First-principles data

compound, space group, method, electrons' distance to the next band at their edge [eV], "holes' least distance to the next band, among the states near their edge [eV]", hole mass in the lightest direction [mₑ], hole mass in the heaviest direction [mₑ], distance from the holes' edge to the other spin's [eV], holes' distance to the next band at their edge [eV]
MgAl2GeN4, Pmn2_1, DFT (r2SCAN), 2.12, 0.05, 0.49, 4.17, 0.00, 0.14
perovskite BiRhO3, -, DFT (r2SCAN), 0.24, 0.00, 1.53, 1.95, 0.00, 0.28
Hf(SO4)2 (hafnium sulfate), Pnma, r²SCAN+rVV10, 0.04, 0.00, 3.63, 17.27, 0.00, 0.06
SrWN3, P1, DFT (r2SCAN), 1.62, 0.52, 1.08, 32.81, 0.00, 0.93
HfW2O8 (hafnium tungstate), C2/c, DFT (r2SCAN), 0.47, 0.00, 2.17, 10.26, 0.00, 0.09
Sr5Sb2O2, Ima2, r²SCAN+rVV10, 0.02, 0.02, 0.36, 3.09, 0.00, 0.02
Ba8In8O19, Cm, DFT (r2SCAN), 0.96, 0.02, 6.15, 29.41, 0.00, 0.11
cubic strontium stannate, Pm-3m, DFT (r2SCAN), 3.67, 0.00, 1.88, 1.88, 0.00, 0.00